Relaxed structures from a DFT study of these cases:
- a 2-atom Ni cluster on hydroxylated monoclinic HfO2(-111), with 2.3 terminal OH and 2.3 bridging OH per nm²
- a single Ni adatom on hydroxylated monoclinic HfO2(-111), with 2.3 terminal OH and 2.3 bridging OH per nm²
- a 3-atom Ni cluster on hydroxylated monoclinic HfO2(-111), with 2.3 terminal OH and 2.3 bridging OH per nm²
- a 4-atom Ni cluster on hydroxylated monoclinic HfO2(-111), with 2.3 terminal OH and 2.3 bridging OH per nm²
- a 5-atom Ni cluster on hydroxylated monoclinic HfO2(-111), with 2.3 terminal OH and 2.3 bridging OH per nm²
- a 6-atom Ni cluster on hydroxylated monoclinic HfO2(-111), with 2.3 terminal OH and 2.3 bridging OH per nm²

They can include metastable forms and reference structures, such as a clean host or a free molecule. Learned potentials proposed many of the starting structures, and made any amorphous part.

A slab (H12Hf36Ni4O78, net moment 2 μB), relaxed in r2SCAN+rVV10 with the first 45 atoms held:
130
Lattice="11.8704 0 0 -4.9449 11.0328 0 0 0 29.8" pbc="T T F"
H 5.752 0.768 2.002
H 0.146 4.445 2.002
H 6.412 8.123 2.002
O 6.536 0.736 2.554
O 0.931 4.414 2.554
O 7.197 8.091 2.554
H 7.313 2.318 2.788
H 1.708 5.995 2.788
H -3.897 9.673 2.788
O 7.826 3.063 3.194
O 2.221 6.74 3.194
O -3.384 10.418 3.194
O 10.59 0.437 3.717
O 4.985 4.115 3.717
O -0.62 7.792 3.717
O 4.18 0.523 3.891
O -1.425 4.201 3.891
O 4.84 7.878 3.891
O 1.743 1.993 4.308
Hf 9.5 2.306 4.263
O 8.008 5.67 4.308
Hf 3.895 5.984 4.263
O 2.403 9.348 4.308
Hf -1.71 9.662 4.263
Hf 6.26 0.164 4.484
O 8.253 0.694 4.527
Hf 3.756 2.563 4.467
Hf 0.655 3.842 4.484
O 2.648 4.372 4.527
Hf -1.849 6.241 4.467
Hf 6.92 7.519 4.484
O -2.957 8.05 4.527
Hf 4.416 9.918 4.467
Hf 0.508 0.409 4.787
Hf 6.773 4.087 4.787
Hf 1.168 7.764 4.787
O 5.818 2.115 5.187
O 0.212 5.793 5.187
O 6.478 9.47 5.187
O -0.556 2.245 5.378
O 5.71 5.923 5.378
O 0.105 9.6 5.378
O 8.502 3.201 5.728
O 2.897 6.879 5.728
O -2.708 10.556 5.728
O 3.722 2.782 6.441
O -1.897 6.479 6.426
O 4.352 10.136 6.433
O 6.632 0.168 6.819
O 1.019 3.831 6.787
O 7.272 7.52 6.784
O 0.857 7.656 6.935
O 0.202 0.308 6.951
O 6.474 3.964 6.957
Hf 5.507 1.976 7.301
Hf -0.113 5.66 7.288
Hf 6.133 9.341 7.303
O -1.396 4.1 7.528
Hf 5.997 5.964 7.539
Hf 0.39 9.647 7.543
O 4.223 0.418 7.564
Hf -0.276 2.296 7.577
O 4.874 7.746 7.57
O 9.626 1.679 7.723
Hf 8.525 3.508 7.741
O 4.031 5.336 7.706
Hf 2.905 7.159 7.75
O -1.577 9.051 7.702
Hf -2.7 10.871 7.747
Hf 8.389 0.092 8.043
Hf 2.754 3.788 7.989
Hf -2.853 7.492 7.969
O 1.775 1.813 8.344
O 8.037 5.508 8.313
O 2.394 9.13 8.352
O 1.62 5.627 8.505
O -3.972 9.325 8.508
O 7.25 1.953 8.599
O -1.08 6.661 8.844
O 4.549 2.908 8.896
O 5.137 10.22 8.858
O -0.23 2.723 9.569
O 6.01 6.252 9.576
O 0.385 9.999 9.595
O 8.858 3.636 9.857
O 3.222 7.179 9.898
O -2.343 10.908 9.901
O 2.451 3.696 10.09
O -3.184 7.398 10.082
O 3.048 10.96 10.149
Hf 1.448 1.741 10.472
Hf 7.771 5.395 10.455
Hf 2.12 9.027 10.475
O 0.222 0.141 10.665
Hf -3.604 9.375 10.74
Hf 7.682 2.008 10.76
Hf 4.523 3.225 10.841
O -0.026 5.12 10.831
Hf 1.972 5.611 10.81
Hf -1.119 6.939 10.798
O 6.526 3.81 10.889
O 0.886 7.471 10.935
O 6.303 8.703 10.883
Hf 5.178 10.525 10.91
O 9.77 1.533 11.004
O 5.727 1.437 11.149
Hf -1.312 3.547 11.13
Hf 5.006 7.098 11.07
Hf -0.59 10.856 11.091
O 4.082 5.231 11.44
O 3.273 1.676 11.54
O -1.597 8.963 11.453
O -2.357 5.465 11.578
O 3.809 8.794 11.676
O 0.402 2.698 12.104
O 6.684 6.276 12.145
O 1.048 9.956 12.151
O 8.762 3.009 12.512
H 0.922 3.414 12.544
H 1.627 10.571 12.632
O 1.73 5.05 12.747
H 7.174 6.908 12.683
O -3.88 9.803 12.805
Ni 9.353 1.12 12.91
H 8.35 3.625 13.126
Ni 4.166 9.819 13.208
H 2.537 5.018 13.269
H -3.22 9.513 13.441
Ni 6.305 10.511 13.449
Ni 9.631 0.147 14.889

A slab (H12Hf36Ni4O78, net moment 2 μB), relaxed in r2SCAN+rVV10 with the first 45 atoms held:
130
Lattice="11.8704 0 0 -4.9449 11.0328 0 0 0 29.8" pbc="T T F"
H 5.752 0.768 2.002
H 0.146 4.445 2.002
H 6.412 8.123 2.002
O 6.536 0.736 2.554
O 0.931 4.414 2.554
O 7.197 8.091 2.554
H 7.313 2.318 2.788
H 1.708 5.995 2.788
H -3.897 9.673 2.788
O 7.826 3.063 3.194
O 2.221 6.74 3.194
O -3.384 10.418 3.194
O 10.59 0.437 3.717
O 4.985 4.115 3.717
O -0.62 7.792 3.717
O 4.18 0.523 3.891
O -1.425 4.201 3.891
O 4.84 7.878 3.891
O 1.743 1.993 4.308
Hf 9.5 2.306 4.263
O 8.008 5.67 4.308
Hf 3.895 5.984 4.263
O 2.403 9.348 4.308
Hf -1.71 9.662 4.263
Hf 6.26 0.164 4.484
O 8.253 0.694 4.527
Hf 3.756 2.563 4.467
Hf 0.655 3.842 4.484
O 2.648 4.372 4.527
Hf -1.849 6.241 4.467
Hf 6.92 7.519 4.484
O -2.957 8.05 4.527
Hf 4.416 9.918 4.467
Hf 0.508 0.409 4.787
Hf 6.773 4.087 4.787
Hf 1.168 7.764 4.787
O 5.818 2.115 5.187
O 0.212 5.793 5.187
O 6.478 9.47 5.187
O -0.556 2.245 5.378
O 5.71 5.923 5.378
O 0.105 9.6 5.378
O 8.502 3.201 5.728
O 2.897 6.879 5.728
O -2.708 10.556 5.728
O 3.715 2.779 6.433
O -1.899 6.471 6.43
O 4.356 10.142 6.437
O 6.629 0.157 6.803
O 1.014 3.829 6.779
O 7.275 7.512 6.796
O 0.202 0.304 6.946
O 0.861 7.659 6.939
O 6.475 3.971 6.953
Hf 5.508 1.973 7.293
Hf -0.114 5.66 7.29
Hf 6.127 9.347 7.322
Hf -0.268 2.287 7.548
Hf 0.393 9.647 7.538
O 4.223 0.415 7.572
O -1.393 4.098 7.561
Hf 6.002 5.965 7.558
O 4.876 7.753 7.577
O 9.632 1.683 7.722
Hf 8.517 3.497 7.748
O 4.033 5.344 7.699
Hf 2.911 7.163 7.749
O -1.579 9.046 7.696
Hf -2.697 10.861 7.743
Hf 8.393 0.098 8.04
Hf 2.758 3.792 7.976
Hf -2.852 7.484 7.978
O 1.779 1.808 8.335
O 8.053 5.487 8.337
O 2.41 9.147 8.352
O 1.625 5.626 8.493
O -3.969 9.321 8.514
O 7.237 1.946 8.554
O -1.074 6.668 8.847
O 4.538 2.926 8.869
O 5.148 10.262 8.875
O -0.234 2.674 9.552
O 6.018 6.256 9.59
O 0.386 9.977 9.589
O 8.834 3.571 9.909
O 3.223 7.18 9.887
O -2.352 10.9 9.902
O 2.444 3.687 10.078
O -3.18 7.372 10.099
O 3.077 11.005 10.174
Hf 1.475 1.723 10.47
Hf 7.76 5.377 10.476
Hf 2.116 9.023 10.461
O 0.225 0.153 10.72
Hf -3.614 9.352 10.743
Hf 7.627 1.982 10.785
Hf 4.5 3.225 10.816
O 0.01 5.12 10.77
Hf 2.001 5.623 10.795
Hf -1.115 6.916 10.805
O 6.5 3.8 10.875
O 0.889 7.472 10.936
O 6.292 8.73 10.853
O 5.659 1.417 11.017
Hf 5.177 10.564 10.971
Hf -1.231 3.537 11.05
Hf 5.011 7.124 11.104
Hf -0.6 10.842 11.076
O 9.732 1.631 11.294
O 4.077 5.23 11.418
O -1.583 8.941 11.437
O 3.259 1.669 11.559
O -2.332 5.38 11.576
O 3.814 8.823 11.608
O 0.444 2.722 12.083
O 6.707 6.285 12.129
O 1.056 9.97 12.135
H 0.961 3.446 12.516
O 1.72 5.073 12.731
H 7.159 6.865 12.749
H 1.643 10.514 12.681
O 7.829 2.083 12.845
O -3.858 9.625 12.816
Ni 9.434 0.895 13.132
H 2.505 5.072 13.284
Ni 4.312 9.511 13.253
H -3.113 9.469 13.402
H 7.153 2.245 13.505
Ni 6.364 10.43 13.465
Ni 4.789 10.781 15.027

A slab (H12Hf36Ni4O78, net moment 4 μB), relaxed in PBEsol with the first 45 atoms held:
130
Lattice="11.8704 0 0 -4.9449 11.0328 0 0 0 29.8" pbc="T T F"
H 5.752 0.768 2.002
H 0.146 4.445 2.002
H 6.412 8.123 2.002
O 6.536 0.736 2.554
O 0.931 4.414 2.554
O 7.197 8.091 2.554
H 7.313 2.318 2.788
H 1.708 5.995 2.788
H -3.897 9.673 2.788
O 7.826 3.063 3.194
O 2.221 6.74 3.194
O -3.384 10.418 3.194
O 10.59 0.437 3.717
O 4.985 4.115 3.717
O -0.62 7.792 3.717
O 4.18 0.523 3.891
O -1.425 4.201 3.891
O 4.84 7.878 3.891
O 1.743 1.993 4.308
Hf 9.5 2.306 4.263
O 8.008 5.67 4.308
Hf 3.895 5.984 4.263
O 2.403 9.348 4.308
Hf -1.71 9.662 4.263
Hf 6.26 0.164 4.484
O 8.253 0.694 4.527
Hf 3.756 2.563 4.467
Hf 0.655 3.842 4.484
O 2.648 4.372 4.527
Hf -1.849 6.241 4.467
Hf 6.92 7.519 4.484
O -2.957 8.05 4.527
Hf 4.416 9.918 4.467
Hf 0.508 0.409 4.787
Hf 6.773 4.087 4.787
Hf 1.168 7.764 4.787
O 5.818 2.115 5.187
O 0.212 5.793 5.187
O 6.478 9.47 5.187
O -0.556 2.245 5.378
O 5.71 5.923 5.378
O 0.105 9.6 5.378
O 8.502 3.201 5.728
O 2.897 6.879 5.728
O -2.708 10.556 5.728
O 3.696 2.783 6.425
O -1.894 6.473 6.437
O 4.38 10.161 6.431
O 6.614 0.152 6.807
O 1.018 3.845 6.79
O 7.289 7.518 6.785
O 0.203 0.296 6.943
O 6.474 3.987 6.939
O 0.869 7.656 6.951
Hf 5.473 1.982 7.303
Hf -0.106 5.655 7.284
Hf 6.157 9.33 7.283
Hf -0.267 2.297 7.529
Hf 6.003 5.975 7.536
O 4.87 7.772 7.522
O 4.213 0.399 7.583
O -1.391 4.093 7.55
Hf 0.394 9.646 7.593
O 9.643 1.678 7.722
Hf 8.51 3.499 7.741
O 4.037 5.373 7.732
Hf 2.904 7.183 7.746
O -1.583 9.027 7.707
Hf -2.696 10.84 7.753
Hf 8.36 0.119 7.989
Hf 2.781 3.802 8.006
Hf -2.85 7.477 8.004
O 1.746 1.802 8.331
O 8.037 5.482 8.338
O 2.451 9.162 8.335
O 7.246 1.962 8.503
O 1.623 5.642 8.54
O -3.983 9.303 8.537
O 4.494 2.927 8.827
O -1.078 6.605 8.869
O 5.184 10.257 8.872
O 6.065 6.453 9.538
O -0.272 2.664 9.565
O 0.42 9.91 9.617
O 8.863 3.541 9.9
O 3.233 7.232 9.906
O -2.374 10.885 9.908
O 8.047 0.025 10.092
O 2.436 3.707 10.104
O -3.193 7.356 10.117
Hf 1.447 1.694 10.425
Hf 7.766 5.399 10.463
Hf 2.14 9.043 10.478
O 6.493 3.839 10.642
Hf 7.601 1.996 10.744
O 0.208 0.148 10.822
O 5.647 1.405 10.826
Hf 2.018 5.644 10.796
Hf -1.101 6.879 10.817
Hf -3.532 9.349 10.808
Hf 5.151 10.588 10.813
Hf 4.532 3.235 10.876
O 0.049 5.073 10.997
Hf 5.045 7.224 11.038
O 0.928 7.439 10.98
Hf -1.261 3.476 11.075
O 6.366 8.812 11.1
Hf -0.608 10.863 11.187
O -1.526 8.838 11.332
O 9.637 1.563 11.442
O 3.212 1.67 11.445
O 4.081 5.366 11.412
O 3.939 9.038 11.549
O -2.34 5.328 11.557
O 0.419 2.617 12.114
O 6.59 6.205 12.111
O 1.174 10.016 12.074
H 1.035 3.245 12.553
H 6.218 5.445 12.63
O 7.427 2.496 12.79
O 2.091 5.244 12.875
O -3.437 9.741 12.885
H 1.172 9.809 13.02
Ni 3.809 4.248 13.095
Ni 3.781 1.781 13.276
H -4.24 10.145 13.254
H 8.074 2.102 13.399
Ni 5.656 2.964 13.421
Ni -1.886 10.691 13.442
H 1.342 5.267 13.488

A slab (H12Hf36Ni4O78, net moment 4 μB), relaxed in rev-vdW-DF2 with the first 45 atoms held:
130
Lattice="11.8704 0 0 -4.9449 11.0328 0 0 0 29.8" pbc="T T F"
H 5.752 0.768 2.002
H 0.146 4.445 2.002
H 6.412 8.123 2.002
O 6.536 0.736 2.554
O 0.931 4.414 2.554
O 7.197 8.091 2.554
H 7.313 2.318 2.788
H 1.708 5.995 2.788
H -3.897 9.673 2.788
O 7.826 3.063 3.194
O 2.221 6.74 3.194
O -3.384 10.418 3.194
O 10.59 0.437 3.717
O 4.985 4.115 3.717
O -0.62 7.792 3.717
O 4.18 0.523 3.891
O -1.425 4.201 3.891
O 4.84 7.878 3.891
O 1.743 1.993 4.308
Hf 9.5 2.306 4.263
O 8.008 5.67 4.308
Hf 3.895 5.984 4.263
O 2.403 9.348 4.308
Hf -1.71 9.662 4.263
Hf 6.26 0.164 4.484
O 8.253 0.694 4.527
Hf 3.756 2.563 4.467
Hf 0.655 3.842 4.484
O 2.648 4.372 4.527
Hf -1.849 6.241 4.467
Hf 6.92 7.519 4.484
O -2.957 8.05 4.527
Hf 4.416 9.918 4.467
Hf 0.508 0.409 4.787
Hf 6.773 4.087 4.787
Hf 1.168 7.764 4.787
O 5.818 2.115 5.187
O 0.212 5.793 5.187
O 6.478 9.47 5.187
O -0.556 2.245 5.378
O 5.71 5.923 5.378
O 0.105 9.6 5.378
O 8.502 3.201 5.728
O 2.897 6.879 5.728
O -2.708 10.556 5.728
O 3.693 2.783 6.442
O 4.374 10.157 6.445
O -1.9 6.468 6.451
O 6.617 0.153 6.821
O 1.023 3.842 6.808
O 7.293 7.515 6.801
O 0.201 0.293 6.963
O 6.469 3.981 6.958
O 0.865 7.652 6.97
Hf 5.474 1.986 7.327
Hf -0.105 5.657 7.306
Hf 6.157 9.332 7.305
O 4.869 7.769 7.546
O 4.211 0.398 7.607
Hf -0.267 2.293 7.557
O -1.392 4.09 7.576
Hf 6.001 5.97 7.563
Hf 0.393 9.644 7.62
O 9.641 1.669 7.735
O 4.034 5.363 7.747
O -1.584 9.019 7.728
Hf 8.508 3.492 7.761
Hf 2.901 7.177 7.764
Hf -2.697 10.834 7.772
Hf 8.357 0.108 8.018
Hf 2.778 3.79 8.041
Hf -2.852 7.464 8.032
O 1.75 1.796 8.364
O 8.037 5.474 8.37
O 2.448 9.159 8.364
O 7.239 1.956 8.545
O 1.618 5.635 8.579
O -3.987 9.298 8.573
O 4.499 2.92 8.88
O -1.072 6.601 8.91
O 5.184 10.249 8.912
O -0.277 2.651 9.609
O 6.056 6.434 9.58
O 0.408 9.9 9.66
O 8.865 3.531 9.94
O 3.233 7.23 9.939
O -2.365 10.879 9.95
O 8.04 0.014 10.138
O 2.431 3.692 10.16
O -3.196 7.343 10.161
Hf 1.454 1.686 10.474
Hf 7.764 5.388 10.512
Hf 2.138 9.04 10.525
O 6.488 3.83 10.716
Hf 7.597 1.984 10.806
O 0.208 0.14 10.866
O 5.639 1.392 10.903
Hf 4.519 3.222 10.946
Hf 2.017 5.641 10.855
Hf -1.105 6.866 10.873
Hf -3.539 9.336 10.859
Hf 5.149 10.577 10.867
O 0.049 5.055 11.041
O 0.922 7.437 11.031
Hf -1.264 3.46 11.139
Hf 5.038 7.209 11.097
O 6.362 8.797 11.133
Hf -0.612 10.846 11.26
O -1.526 8.826 11.395
O 9.635 1.546 11.508
O 3.2 1.649 11.545
O 4.084 5.348 11.455
O -2.348 5.312 11.634
O 3.932 9.023 11.624
O 1.191 10.017 12.147
O 0.413 2.587 12.189
O 6.613 6.222 12.18
H 1.021 3.178 12.681
H 6.288 5.485 12.751
O 7.439 2.474 12.869
O -3.443 9.737 12.941
O 2.092 5.323 12.953
H 1.2 9.763 13.082
Ni 3.791 4.25 13.208
H -4.241 10.141 13.327
Ni 3.752 1.788 13.421
H 8.076 2.055 13.472
Ni 5.658 2.97 13.538
H 1.332 5.352 13.556
Ni -1.855 10.638 13.576

A slab (H12Hf36Ni4O78, net moment 2 μB), relaxed in PBEsol with the first 45 atoms held:
130
Lattice="11.8704 0 0 -4.9449 11.0328 0 0 0 29.8" pbc="T T F"
H 5.752 0.768 2.002
H 0.146 4.445 2.002
H 6.412 8.123 2.002
O 6.536 0.736 2.554
O 0.931 4.414 2.554
O 7.197 8.091 2.554
H 7.313 2.318 2.788
H 1.708 5.995 2.788
H -3.897 9.673 2.788
O 7.826 3.063 3.194
O 2.221 6.74 3.194
O -3.384 10.418 3.194
O 10.59 0.437 3.717
O 4.985 4.115 3.717
O -0.62 7.792 3.717
O 4.18 0.523 3.891
O -1.425 4.201 3.891
O 4.84 7.878 3.891
O 1.743 1.993 4.308
Hf 9.5 2.306 4.263
O 8.008 5.67 4.308
Hf 3.895 5.984 4.263
O 2.403 9.348 4.308
Hf -1.71 9.662 4.263
Hf 6.26 0.164 4.484
O 8.253 0.694 4.527
Hf 3.756 2.563 4.467
Hf 0.655 3.842 4.484
O 2.648 4.372 4.527
Hf -1.849 6.241 4.467
Hf 6.92 7.519 4.484
O -2.957 8.05 4.527
Hf 4.416 9.918 4.467
Hf 0.508 0.409 4.787
Hf 6.773 4.087 4.787
Hf 1.168 7.764 4.787
O 5.818 2.115 5.187
O 0.212 5.793 5.187
O 6.478 9.47 5.187
O -0.556 2.245 5.378
O 5.71 5.923 5.378
O 0.105 9.6 5.378
O 8.502 3.201 5.728
O 2.897 6.879 5.728
O -2.708 10.556 5.728
O 3.726 2.788 6.439
O -1.893 6.488 6.426
O 4.355 10.143 6.431
O 6.636 0.172 6.82
O 1.02 3.839 6.787
O 7.274 7.525 6.786
O 0.207 0.311 6.949
O 0.862 7.659 6.934
O 6.479 3.969 6.953
Hf 5.508 1.975 7.293
Hf -0.114 5.661 7.282
Hf 6.134 9.34 7.297
O -1.398 4.104 7.516
Hf 6.002 5.971 7.541
Hf 0.395 9.654 7.543
O 4.222 0.42 7.553
Hf -0.271 2.303 7.577
O 4.872 7.749 7.558
O 9.63 1.686 7.73
Hf 8.524 3.514 7.739
O 4.034 5.343 7.713
Hf 2.904 7.163 7.75
O -1.571 9.057 7.711
Hf -2.703 10.874 7.748
Hf 8.396 0.098 8.045
Hf 2.758 3.795 7.988
Hf -2.849 7.502 7.975
O 1.775 1.819 8.341
O 8.036 5.515 8.314
O 2.392 9.134 8.355
O 1.621 5.631 8.509
O -3.969 9.327 8.508
O 7.253 1.958 8.597
O -1.08 6.661 8.843
O 4.554 2.908 8.887
O 5.136 10.216 8.851
O -0.226 2.744 9.562
O 6.011 6.27 9.575
O 0.391 10.016 9.594
O 8.86 3.645 9.853
O 3.224 7.188 9.899
O -2.336 10.915 9.899
O 2.462 3.704 10.079
O -3.177 7.406 10.087
O 3.055 10.97 10.152
Hf 1.447 1.753 10.471
Hf 7.774 5.401 10.451
Hf 2.124 9.03 10.477
O 0.225 0.151 10.645
Hf 7.69 2.02 10.739
Hf -3.594 9.392 10.741
Hf 4.526 3.231 10.83
O -0.023 5.135 10.837
Hf 1.976 5.619 10.794
Hf -1.12 6.941 10.796
O 6.528 3.819 10.877
O 0.886 7.478 10.943
O 6.312 8.709 10.894
Hf 5.183 10.525 10.905
O 9.786 1.548 10.983
Hf -1.303 3.547 11.139
Hf 5.011 7.106 11.08
Hf -0.582 10.866 11.091
O 5.741 1.45 11.164
O 4.08 5.237 11.445
O 3.286 1.685 11.523
O -1.597 8.975 11.459
O -2.355 5.462 11.579
O 3.807 8.793 11.683
O 0.43 2.735 12.084
O 6.689 6.278 12.144
O 1.055 9.966 12.146
O 8.733 2.971 12.501
H 0.966 3.504 12.488
H 1.66 10.588 12.61
O 1.731 4.961 12.716
H 7.189 6.94 12.656
O -3.883 9.856 12.796
Ni 9.486 1.138 12.875
H 8.308 3.583 13.127
H 2.566 4.896 13.208
Ni 4.19 9.821 13.187
H -3.226 9.556 13.445
Ni 6.312 10.558 13.419
Ni 9.657 0.162 14.864

A slab (H12Hf36Ni4O78, net moment 2 μB), relaxed in rev-vdW-DF2 with the first 45 atoms held:
130
Lattice="11.8704 0 0 -4.9449 11.0328 0 0 0 29.8" pbc="T T F"
H 5.752 0.768 2.002
H 0.146 4.445 2.002
H 6.412 8.123 2.002
O 6.536 0.736 2.554
O 0.931 4.414 2.554
O 7.197 8.091 2.554
H 7.313 2.318 2.788
H 1.708 5.995 2.788
H -3.897 9.673 2.788
O 7.826 3.063 3.194
O 2.221 6.74 3.194
O -3.384 10.418 3.194
O 10.59 0.437 3.717
O 4.985 4.115 3.717
O -0.62 7.792 3.717
O 4.18 0.523 3.891
O -1.425 4.201 3.891
O 4.84 7.878 3.891
O 1.743 1.993 4.308
Hf 9.5 2.306 4.263
O 8.008 5.67 4.308
Hf 3.895 5.984 4.263
O 2.403 9.348 4.308
Hf -1.71 9.662 4.263
Hf 6.26 0.164 4.484
O 8.253 0.694 4.527
Hf 3.756 2.563 4.467
Hf 0.655 3.842 4.484
O 2.648 4.372 4.527
Hf -1.849 6.241 4.467
Hf 6.92 7.519 4.484
O -2.957 8.05 4.527
Hf 4.416 9.918 4.467
Hf 0.508 0.409 4.787
Hf 6.773 4.087 4.787
Hf 1.168 7.764 4.787
O 5.818 2.115 5.187
O 0.212 5.793 5.187
O 6.478 9.47 5.187
O -0.556 2.245 5.378
O 5.71 5.923 5.378
O 0.105 9.6 5.378
O 8.502 3.201 5.728
O 2.897 6.879 5.728
O -2.708 10.556 5.728
O -1.9 6.481 6.44
O 4.348 10.139 6.449
O 3.718 2.783 6.455
O 6.638 0.169 6.837
O 1.023 3.831 6.803
O 7.276 7.521 6.8
O 0.201 0.304 6.969
O 6.473 3.96 6.973
O 0.857 7.654 6.952
Hf 5.505 1.975 7.317
Hf -0.113 5.659 7.303
Hf 6.132 9.341 7.322
O -1.4 4.098 7.544
O 4.218 0.415 7.579
Hf -0.273 2.296 7.605
Hf 6 5.965 7.565
O 4.869 7.744 7.584
Hf 0.393 9.648 7.568
O 9.625 1.673 7.748
O 4.032 5.33 7.728
O -1.575 9.045 7.724
Hf 8.52 3.502 7.76
Hf 2.9 7.152 7.77
Hf -2.707 10.863 7.768
Hf 2.752 3.782 8.023
Hf -2.853 7.486 8.002
Hf 8.392 0.081 8.078
O 8.035 5.504 8.344
O 1.773 1.808 8.376
O 2.393 9.125 8.387
O 1.614 5.62 8.543
O -3.977 9.317 8.547
O 7.244 1.946 8.639
O 4.548 2.891 8.934
O -1.077 6.651 8.882
O 5.137 10.205 8.901
O -0.236 2.721 9.608
O 6.003 6.256 9.614
O 0.382 10 9.637
O 8.865 3.633 9.891
O 3.226 7.171 9.936
O -2.338 10.9 9.938
O 2.451 3.689 10.135
O -3.185 7.388 10.129
O 3.049 10.954 10.208
Hf 1.443 1.732 10.519
Hf 7.771 5.389 10.497
Hf 2.121 9.013 10.522
O 0.216 0.133 10.714
Hf 7.68 2.003 10.794
Hf -1.123 6.924 10.849
Hf -3.603 9.37 10.798
Hf 4.517 3.214 10.892
O 6.518 3.806 10.914
O -0.026 5.107 10.88
Hf 1.972 5.603 10.87
O 0.882 7.462 10.99
O 6.304 8.691 10.953
Hf 5.169 10.507 10.977
O 9.775 1.53 11.062
Hf 5.005 7.086 11.139
O 5.735 1.43 11.231
Hf -1.317 3.532 11.198
Hf -0.591 10.843 11.154
O 4.077 5.215 11.513
O -1.597 8.952 11.517
O 3.269 1.662 11.604
O -2.362 5.449 11.651
O 3.798 8.772 11.748
O 0.413 2.692 12.164
O 6.687 6.248 12.212
O 1.042 9.927 12.218
O 8.695 2.966 12.572
H 0.938 3.423 12.605
H 1.633 10.516 12.733
O 1.72 5.031 12.818
H 7.186 6.874 12.765
O -3.867 9.811 12.871
Ni 9.466 1.111 12.985
H 8.264 3.589 13.184
Ni 4.176 9.772 13.297
H 2.532 4.998 13.35
H -3.193 9.528 13.511
Ni 6.316 10.522 13.526
Ni 9.644 0.124 14.995

A slab (H12Hf36Ni5O78, net moment 4 μB), relaxed in r2SCAN+rVV10 with the first 45 atoms held:
131
Lattice="11.8704 0 0 -4.9449 11.0328 0 0 0 29.8" pbc="T T F"
H 5.752 0.768 2.002
H 0.146 4.445 2.002
H 6.412 8.123 2.002
O 6.536 0.736 2.554
O 0.931 4.414 2.554
O 7.197 8.091 2.554
H 7.313 2.318 2.788
H 1.708 5.995 2.788
H -3.897 9.673 2.788
O 7.826 3.063 3.194
O 2.221 6.74 3.194
O -3.384 10.418 3.194
O 10.59 0.437 3.717
O 4.985 4.115 3.717
O -0.62 7.792 3.717
O 4.18 0.523 3.891
O -1.425 4.201 3.891
O 4.84 7.878 3.891
O 1.743 1.993 4.308
Hf 9.5 2.306 4.263
O 8.008 5.67 4.308
Hf 3.895 5.984 4.263
O 2.403 9.348 4.308
Hf -1.71 9.662 4.263
Hf 6.26 0.164 4.484
O 8.253 0.694 4.527
Hf 3.756 2.563 4.467
Hf 0.655 3.842 4.484
O 2.648 4.372 4.527
Hf -1.849 6.241 4.467
Hf 6.92 7.519 4.484
O -2.957 8.05 4.527
Hf 4.416 9.918 4.467
Hf 0.508 0.409 4.787
Hf 6.773 4.087 4.787
Hf 1.168 7.764 4.787
O 5.818 2.115 5.187
O 0.212 5.793 5.187
O 6.478 9.47 5.187
O -0.556 2.245 5.378
O 5.71 5.923 5.378
O 0.105 9.6 5.378
O 8.502 3.201 5.728
O 2.897 6.879 5.728
O -2.708 10.556 5.728
O 3.691 2.766 6.432
O -1.901 6.457 6.434
O 4.369 10.137 6.435
O 6.612 0.149 6.811
O 1.016 3.84 6.791
O 7.277 7.506 6.789
O 0.2 0.296 6.944
O 6.473 3.98 6.941
O 0.867 7.655 6.952
Hf 5.471 1.988 7.317
Hf -0.102 5.657 7.286
Hf 6.156 9.334 7.295
Hf -0.271 2.289 7.529
Hf 5.992 5.96 7.546
O 4.22 0.402 7.62
O -1.382 4.091 7.575
O 4.883 7.771 7.594
Hf 0.39 9.638 7.594
O 9.631 1.675 7.691
Hf 8.519 3.498 7.738
O 4.019 5.37 7.688
Hf 2.905 7.176 7.748
O -1.587 9.023 7.69
Hf -2.695 10.839 7.749
Hf 8.36 0.108 7.988
Hf 2.777 3.796 8.014
Hf -2.854 7.468 7.995
O 1.747 1.802 8.337
O 8.031 5.476 8.343
O 2.457 9.152 8.351
O 7.251 1.962 8.513
O 1.621 5.645 8.537
O -3.982 9.296 8.523
O 4.53 2.988 8.838
O -1.076 6.615 8.857
O 5.198 10.316 8.87
O -0.297 2.597 9.575
O 6.001 6.286 9.579
O 0.409 9.851 9.619
O 8.848 3.54 9.899
O 3.215 7.209 9.923
O -2.423 10.87 9.882
O 2.421 3.707 10.109
O -3.207 7.333 10.106
O 3.091 11.027 10.106
Hf 1.429 1.67 10.437
Hf 7.756 5.381 10.473
Hf 2.119 9.033 10.496
O 5.617 1.371 10.728
Hf 7.572 1.961 10.734
Hf 2.009 5.634 10.818
Hf -1.102 6.866 10.803
Hf -3.56 9.33 10.816
Hf 5.149 10.573 10.825
O 0.21 0.115 10.934
Hf 4.528 3.226 10.902
O 6.535 3.808 10.854
O 0.037 5.056 10.94
O 6.308 8.777 10.9
Hf 5.02 7.199 11.047
O 0.915 7.443 11.006
Hf -1.274 3.464 11.068
Hf -0.665 10.84 11.14
O -1.512 8.813 11.271
O 3.212 1.676 11.389
O 9.609 1.587 11.456
O 4.078 5.316 11.463
O -2.353 5.326 11.593
O 3.933 9.025 11.568
O 0.407 2.627 12.122
O 6.67 6.34 12.123
O 1.213 10.061 12.201
H 1.778 10.82 12.441
H 0.997 3.237 12.594
H 7.162 6.99 12.641
O 7.198 1.728 12.829
O 2.05 5.366 12.899
O -3.674 9.144 12.936
Ni 3.717 4.211 13.19
Ni 3.362 1.805 13.344
Ni -2.402 10.587 13.282
H 7.971 1.738 13.403
Ni 5.47 2.583 13.372
H -3.113 8.484 13.363
H 1.296 5.455 13.486
Ni -0.225 10.977 13.574
